## β-Si3N4 (P6_3/m, hexagonal), Ca-on-Si substitution, charge state -2, free-carrier scattering neglected, defect concentration 1 × 10²⁰ cm⁻³, directionally averaged
PBEsol (partly with r2SCAN force constants) + T-matrix and Boltzmann transport results
remark: the same calculation in r2SCAN missed its lab check on dopants that give free carriers; the defect's scattering is probably a little low; this method makes the pure crystal's conductivity far too high
300 K thermal resistivity rise due to defects: 15 m K/kW